First-principles data

With r²SCAN, we obtain for Sn3Ge3Se5Te [P4mm] a calculated direct gap E_g,dir of 0.463 eV.
With RPA@r2SCAN, we obtain for sphalerite zinc(II) selenide (R3m symmetry prior to optimization) a ΔE relative to the B1 phase of -308.3 meV per atom.
Calculations on Bi3Sb2Se2 [C2/m] with r²SCAN yield a mean atomic volume of 32.4 Å³/atom.
Calculations on BaNiPb2 [Cmcm] (+1% uniaxial strain along [100], other dimensions held) with HSE yield a DOS within ~0.2 eV of E_F of 0.516 states/eV per atom, a strain energy per atom of 0.647 meV per atom and a uniaxial stress σ (positive in tension) of 0.687 GPa.
Calculations on ZnHg2Pb2Te5 [I-4m2] with AM05 yield a hole eff. mass (directional harmonic avg.) of 0.506 m_0.
Calculations on BeCd2S2Se [Imm2] with PET-MAD-S 1.6 (machine-learned potential) yield a formation enthalpy of -0.89 eV atom⁻¹.
With HSE, we obtain for PtNiNb [Pma2] a net magnetization of 0.43 μB per atom.
With GGA-PBEsol, we obtain for potassium tetrachloroplumbate(II) [C2/m] an average distance from the K site to its 7 nearest neighbors of 3.207 Å.